Computed values

We ran r²SCAN on CoCeSiH [P4/nmm, no. 129] and found that its net spin moment is 0.01 Bohr magnetons per atom.
When SrMnP2O8 [C2/m, no. 12] is calculated with r2SCAN+U, the net spin moment is 0.00 Bohr magnetons per atom.
When Ir5Mn3P [P4/nmm, no. 129] is calculated with r²SCAN, the net spin moment is 0.00 Bohr magnetons per atom.
We ran r2SCAN+rVV10 on HfOSe [R-3m, no. 166] and found that its net spin moment is 0.00 Bohr magnetons per atom.
We ran r²SCAN on Bi7Pr [P4/nmm, no. 129] (remark: 4f moments left out) and found that its net spin moment is 0.00 Bohr magnetons per atom.
We ran r²SCAN on IrFeSbO6 [P-421m, no. 113] and found that its net spin moment is 0.00 Bohr magnetons per atom.
We ran PBE on In2IrBa [Cmcm, no. 63] and found that its net spin moment is 0.00 Bohr magnetons per atom.
When MgOsSi2 [Cmcm] is calculated with r²SCAN, the net spin moment is 0.00 Bohr magnetons per atom.
When ZrIBr [R-3m, no. 166] is calculated with PBE, the net spin moment is 0.00 Bohr magnetons per atom.
We ran r2SCAN+rVV10 on AgCuC2N2 [R-3m, no. 166] and found that its net spin moment is 0.00 Bohr magnetons per atom.
When ordered Ta0.5Nb2.5Si2 [P4/m, no. 83] is calculated with r²SCAN, the net spin moment is 0.00 Bohr magnetons per atom.
When BaSrI4 [Imma] is calculated with r2SCAN+rVV10, the net spin moment is 0.00 Bohr magnetons per atom.
When RbCoZnP2 [I-4m2] is calculated with r²SCAN, the net spin moment is 0.00 Bohr magnetons per atom.
We ran r2SCAN+rVV10 on AgSbP2Se6 [P-31c, no. 163] and found that its net spin moment is 0.00 Bohr magnetons per atom.
When TlRu2O8P [C2, no. 5] is calculated with r²SCAN, the net spin moment is 0.00 Bohr magnetons per atom.
We ran r²SCAN on Re2LiO6 [Immm, no. 71] and found that its net spin moment is 0.00 Bohr magnetons per atom.
When C15 Ir2Ca [Fd-3m, no. 227] is calculated with r²SCAN, the net spin moment is 0.15 Bohr magnetons per atom.
When Ni2Mn4Sr3P6 [I4/mmm, no. 139] is calculated with r²SCAN, the net spin moment is 0.00 Bohr magnetons per atom.
When chromous oxide (CrO) [Cccm, no. 66] is calculated with r2SCAN+U+rVV10, the net spin moment is 0.00 Bohr magnetons per atom.
When Ba3I5Cl [P2/m, no. 10] is calculated with PBE, the net spin moment is 0.00 Bohr magnetons per atom.
We ran r2SCAN+rVV10 on PbZnO4H4 [C2, no. 5] and found that its net spin moment is 0.00 Bohr magnetons per atom.
When CoNa2S2 [Ibam, no. 72] is calculated with HSE06, the net spin moment is 0.00 Bohr magnetons per atom.
We ran r²SCAN on MoTa2BC [Cmcm, no. 63] and found that its net spin moment is 0.00 Bohr magnetons per atom.
When ScAuO2 [R-3m, no. 166] is calculated with r2SCANh, the net spin moment is 0.00 Bohr magnetons per atom.
When Be2BO3Br [C2, no. 5] is calculated with r²SCAN, the net spin moment is 0.00 Bohr magnetons per atom.
When FeLaSi [P4/nmm, no. 129] is calculated with PBE, the net spin moment is 0.00 Bohr magnetons per atom.
When CaCrSiO4 [C2/c] is calculated with r²SCAN, the net spin moment is 0.00 Bohr magnetons per atom.
When Al6FeCe2 [Fm-3m, no. 225] is calculated with r²SCAN, the net spin moment is 0.04 Bohr magnetons per atom.
We ran r²SCAN on RuZrSi [Pnma, no. 62] and found that its net spin moment is 0.00 Bohr magnetons per atom.
When lead bismuth oxyiodide (PbBiO2I) [Cmcm, no. 63] is calculated with HSE06, the net spin moment is 0.00 Bohr magnetons per atom.
We ran r²SCAN on AuTiF5 [C2] and found that its net spin moment is 0.00 Bohr magnetons per atom.
We ran r2SCAN+rVV10 on Bi8Te9 [R-3m, no. 166] and found that its net spin moment is 0.00 Bohr magnetons per atom.